PBEsol + non-self-consistent spin-orbit coupling on rescaled r2SCAN geometries gives a free-standing (111) slab, 0.67 nm thick, of cubic Ir in Fm-3m, No. 225 (3-atomic-layer slab, ordered H adsorption on the top side at a coverage of 7.8 × 10¹⁴ atoms/cm², conduction along [1-21] at 300 K) (remark: not checked against measurements) a Sharvin conductance per width G_Sh/W at a Fermi-level offset of -0.2 eV of 13.5 G₀/nm, a Sharvin conductance per width G_Sh/W at a Fermi-level offset of -0.1 eV of 13.6 G₀/nm, a Sharvin conductance per width G_Sh/W at a Fermi-level offset of +0.1 eV of 13.2 G₀/nm and a Sharvin conductance per width G_Sh/W at a Fermi-level offset of +0.2 eV of 12.6 G₀/nm.